* rock salt MgO, Mg-site Ag, charge +2, spin 1/2, about D4h symmetry, nucleus: Mg with 6 O at 2.05 to 2.17 Å, 3.03 Å from the atom with the most spin, mean of 8 alike: PBEsol on HSE06 geometries (remark: the isotropic part lacks core polarization) isotropic HFCC of magnesium-25 0.71 MHz, ²⁵Mg axial hyperfine parameter b (A∥ = a + 2b) -0.09 MHz
* a regular As-As bond near the interface of Al2O3 on As-terminated GaAs(001), 1.5 Å into the GaAs from interface 2, the lower As-terminated (001) face of GaAs against Al2O3, total charge 0, reaction: among the atoms of As-As + H2, a step that breaks As-As, As-H, As-H, O-Al and Al-H and forms As-H, As-H and As-H: HISS (remark: one path at one site in one model; an end point may not be fully relaxed; not checked against measurements) formation energy of the initial state from the neutral site and gas-phase H2 0.03 eV, FS energy referenced to the separated reactants, neutral site and gas-phase H2 -0.28 eV
* bare Ti(0001), ordered monolayer of the thiol C12H26S (R-SH → RS* + ½ H2, R = dodecyl), 3.85 molecules per nm², 2 per cell: optB88-vdW on rev-vdW-DF2 geometries (remark: not checked against measurements; r2SCAN+rVV10's magnetism here may be an artefact; without spin, though the layer may be magnetic) average reaction energy per adsorbate (uncoated surface and gas as reference, negative = favourable) -4.18 eV
* an extra Ir atom in amorphous W50Si20N30, relaxed from the largest voids, mean over sites: RPBE on r2SCAN geometries (remark: not checked against measurements; a learned potential made the glass) dissolution energy relative to bulk Ir 0.43 eV